Simulation summary

rev-vdW-DF2 run on OCFO(ads) → CFO(ads) + O(ads) on the Cu(111) surface finished: d_TS(O-C), breaking bond = 1.90 Å, magnitude of the imaginary vibrational wavenumber at the saddle point, slab kept rigid = 368 1/cm, net charge on the adsorbate at the saddle point (Bader partitioning) = -1.18 e, zero-point vibrational energy correction to the forward reaction barrier = -0.09 eV